Calculated properties

Mo atom dissolved interstitially in amorphous La2O3, in charge state +4, E_F = (E_VBM + E_CBM)/2, averaged over the most favourable site per cell / r2SCAN+rVV10 on r2SCAN geometries (remark: not checked against measurements; a learned potential made the glass; the glass settled further in some cells) / solution energy (against bulk Mo): -0.31 eV / solution energy (against a free Mo atom): -6.30 eV
gas-phase reaction CH2CCHC(CH2)OH → CH2CCHC(CH2)O + H / ωB97M-V//PBE0-D3(BJ) (remark: not checked against measurements) / reaction enthalpy at 298 K: 351.1 kJ/mol
vacuum-separated HfO2 (110) slab containing 6 cation planes and constructed from the tetragonal structure (space group P42/nmc), hkl in the 3.6 × 3.6 × 5.2 Å cell setting, NH-for-O substitution at 2 per 26 Å² on each face / HSE06 on r2SCAN+rVV10 geometries (remark: this method missed its lab check; it may have no barrier to the lower form; sensitive to the arrangement of H; only metastable; the k-mesh can miss a band edge) / ionisation energy (from the bulk band edge, mean of both faces): 7.26 eV
ZnO (wurtzite), ε_biax = +1%, (0001) film, single ferroelectric domain / DFT (LDA) (remark: not checked against measurements) / elastic constant C11: 219 GPa / elastic constant C12: 134 GPa / elastic constant C13: 119 GPa / elastic constant C33: 218 GPa / elastic constant C44: 40 GPa
solid In(CH2SiMe3)3 (CH2SiMe3 has SMILES C[Si](C)(C)[CH2-]), molecular crystal, space group P-1, Z = 2 in the primitive cell / PBE0-D4//rev-vdW-DF2 (remark: the same calculation in rev-vdW-DF2 missed its lab check on differences between like compounds; melting and decomposition are ignored; this method overstates metal-organics' vapor pressures, on average over tenfold) / log10 of the vapor pressure in Pa (25 °C): 0.3 / log10 of the vapor pressure in Pa (50 °C): 1.7 / log10 of the vapor pressure in Pa (100 °C): 4.0 / log10 of the vapor pressure in Pa (150 °C): 5.7 / sublimation temperature at a vapor pressure of 1 Torr: 331 K
amorphous TiO2 (4.1 OH/nm²) after the reaction O-H* + Ru(PhEt)(Et-chd) → O-Ru(PhEt)(Et-chd·H)*, reaction Ru(PhEt)(Et-chd·H)* + H2 → RuH(PhEt)* + Et-chd·H2, 1.46 nm² surface unit cell / optB88-vdW//r2SCAN+rVV10 (remark: not checked against measurements; one patch of a glass that a learned potential made; the precursor's own reaction is doubtful) / reaction energy (from the separated reactants to the adsorbed products): -0.08 eV / reaction energy (from the separated reactants to the separated products): 0.74 eV / reaction energy (from the separated reactants to the separated products, with the surface annealed): 0.33 eV / desorption energy of the gaseous product: 0.82 eV
amorphous In-Ga-Zn oxide (In:Ga:Zn = 5:1:3), O atom (bonded to 3 In and 1 Zn; 2.70 Å from the defect) at interstitial H (charge -1; as H on metal; nearest metals Zn at 1.7 Å, Zn at 1.8 Å, Zn at 1.9 Å, In at 3.3 Å and In at 3.3 Å) / DFT-r2SCAN (remark: such values missed their lab check; a learned potential made the glass; usually not the lowest form at this charge) / quadrupole coupling C_Q of ¹⁷O: 2.25 MHz / field-gradient asymmetry η: 0.08
GaN(0001), with OH on three in four of the top Ga atoms and H2O on the rest, reaction OH* + aniline → NHPh* + H2O, 1.05 nm² cell, gas at 10 Pa / transition-state theory on rev-vdW-DF2//r2SCAN+rVV10 (remark: this method missed its lab check on sticking probabilities; other bonds change too; the polar slab has an unscreened field; the slab has a lower form) / Arrhenius activation energy of the reaction from the adsorbed state (250 °C): 1.09 eV / log10 of the rate constant of the reaction from the adsorbed state in s⁻¹ (250 °C): -0.5 / log10 of the reverse rate constant in s⁻¹ (250 °C): 5.6 / log10 of the reaction probability per collision (250 °C): -12.5
the reaction Al(CH3)3Br* → Al(CH3)2Br* + CH3* on Al/Sc-terminated Al3Sc(111) / harmonic transition-state theory on r2SCAN+rVV10//rev-vdW-DF2 (remark: the same calculation in rev-vdW-DF2 missed its lab check on barriers; an earlier saddle may be higher) / log10 of the backward rate constant in s⁻¹ (300 °C, per site at unit coverages): 5.4
gaseous InBrI⁺, singlet, cation of: bromoiodoindium / ωB97X-D3(BJ) / In-Br distance: 2.335 Å / In-I distance: 2.498 Å / Br-In-I angle: 180 degrees
amorphous In-Ga-Zn-O (In:Ga:Zn = 1:3:6), O atom (bonded to 1 In, 1 Ga and 1 Zn at 1.83 to 2.13 Å), non-defective cell, melt-quench realization 1 / LAK on r2SCAN geometries (remark: such values missed their lab check; a learned potential made the glass) / quadrupole coupling C_Q of ¹⁷O: 5.64 MHz
aqueous-phase scission of the germanium–silicon bond in Ge(OH)2F-SiH3 (a molecular model for SiGe) by the OH⁻ ion, 3 additional explicit water molecules, 1 M etchant, associative mechanism / PBE0-D3(BJ)/SMD//B3LYP-D4 (remark: this method missed its lab check; ωB97M-V's barriers for Ge and SiGe are far above those from measured etch rates) / Gibbs energy barrier at 25 °C (largest rise from the reactants or any minimum reached first): 108.6 kJ/mol / log10 of the Eyring rate per bond in s⁻¹ (25 °C, 1 mol/L of etchant): -6.2
the gas-phase reaction CF3CHCHC(CF3)O → CF2CCHC(CF3)O + HF / RPBE//PBE0-D3(BJ) (remark: not checked against measurements) / reaction enthalpy at 298 K: 146.6 kJ/mol
additional Ba atom in organosilicate glass (SiCOH) with a 25% fraction of CH2 bridging groups, charge state +2, averaged over cells / DFT-r2SCAN (remark: the glass is a bond-switching model) / Bader charge of Ba (at the transition state of migration): 1.70 e / net spin moment (at the transition state of migration): 0 μB / distance from Ba to its nearest atom (at the transition state of migration): 2.57 Å / strain energy of the glass (at the transition state of migration): 1.49 eV
surface decomposition of SiClF3* to SiClF2* + F* on the Si termination of tetragonal-phase WSi2(112) / rev-vdW-DF2 / F-Si distance in the transition state (breaking bond): 1.77 Å / magnitude of the transition state's imaginary frequency (rigid slab): 38 cm-1 / net Bader charge on the adsorbate in the transition state: -0.51 e / zero-point correction to the forward barrier: -0.04 eV
N_O in amorphous In-Ga-Zn-O (In:Ga:Zn = 2:1:1), in place of an O atom that had two Ga neighbors at 1.83 and 1.84 Å and one Zn neighbor at 2.03 Å / HSE06 (relaxed in HSE06) (remark: a learned potential made the glass; not checked against measurements, and a related check on crystals missed; the RPA puts such levels lower in energy; one site in one model) / transition level below conduction band (+1/-1): 0.81 eV
gaseous BrCN⁻, doublet, anion of: cyanogen bromide / ωB97X-D3(BJ) / C-Br distance: 2.500 Å / C-N distance: 1.163 Å / Br-C-N angle: 178 degrees
Ta(CH3)2Cl2(a) → Ta(CH3)Cl2(a) + CH3(a) at the Si-terminated TaSi2(10-12) surface / harmonic transition-state theory on rev-vdW-DF2 (remark: this method missed its lab check on barriers; the surface itself rearranges; the saddle has no imaginary mode on a rigid slab; the saddle is mainly another motion than the bond's breaking) / log10 of the forward rate constant in s⁻¹ (200 °C): 9.8 / log10 of the forward rate constant in s⁻¹ (300 °C): 10.3 / log10 of the forward rate constant in s⁻¹ (400 °C): 10.7 / log10 of the backward rate constant in s⁻¹ (300 °C, per site at unit coverages): -0.8
Si2N2O in Cmc21, vacancy of N next to a vacancy of Si, charge +1, spin 1, about C1 symmetry, nucleus: O with 2 Si at 1.61 to 1.65 Å, 6.53 Å from the atom with the most spin / PBEsol on HSE06 geometries / isotropic ¹⁷O hyperfine coupling a: -7.79 MHz / axial ¹⁷O hyperfine coupling b (A∥ = a + 2b): -1.96 MHz / quadrupole coupling eQVzz/h of ¹⁷O: -5.37 MHz / net spin on the atom (in its Voronoi cell): 0.024 electrons
(0001) surface of InN, hydrogen-terminated away from the reaction site, reaction In(CH3)3(g) + NH2* → NH(In(CH3)2)* + CH4(g) (exchange with a surface group; the two bonds swap partners) at a surface In atom, 0.75 ML H coverage, H on an adjacent In, 1.30 nm² surface cell / r2SCAN+rVV10 (remark: the surface rearranged as it relaxed) / length of the new In-N bond in the product: 2.20 Å
interstitial O2 in a-InGaZnO with In:Ga:Zn = 3:1:2, charge -1, as a superoxide ion, with O bonded to In at 2.35 Å, In at 2.50 Å, and O bonded to Ga at 2.28 Å, In at 2.34 Å / DFT-r2SCAN (remark: a learned potential made the glass) / O-O bond length: 1.314 Å / highest harmonic wavenumber of the defect's atoms, with the host held: 1190 cm-1 / mean Bader charge of that O: -0.41 e
amorphous Al2O3 surface bearing 7.2 OH groups per nm², reaction O-H* + MoO2Br2 → O-MoOBr2(OH)*, 1.11 nm² surface unit cell / r2SCAN+rVV10 (remark: one patch of a glass that a learned potential made; the slab has a lower form) / Bader charge of the reacting H atom at the transition state: 0.63 e / Bader charge of the reacting Mo atom at the transition state: 2.49 e
bimolecular gas-phase exchange MoF6 + SiH2Cl2 → MoHF5 + SiHCl2F / ωB97M-V//ωB97X-D3(BJ) / Eckart tunneling factor at the highest transition state (100 °C): 1 / Eckart tunneling factor at the highest transition state (200 °C): 1 / Eckart tunneling factor at the highest transition state (300 °C): 1 / Eckart tunneling factor at the highest transition state (400 °C): 1
amorphous In-Ga-Zn-O (In:Ga:Zn = 1:2:1), Zn atom (bonded to 4 O; 2.44 Å from the defect) at interstitial H (charge +1; as a hydroxyl; nearest metals Ga at 2.3 Å, Zn at 2.4 Å, Ga at 2.5 Å, Zn at 2.7 Å and Ga at 2.9 Å) / DFT-r2SCAN (remark: not checked against measurements; a learned potential made the glass; without the cell's charged background, about 0.2 eV higher per unit of positive charge; with the core hole its sign may differ) / initial-state Zn 1s binding-energy shift (relative to its element's mean in the defect-free film): 0.46 eV / initial-state Zn 1s binding-energy shift (relative to the same atom without the defect): 0.38 eV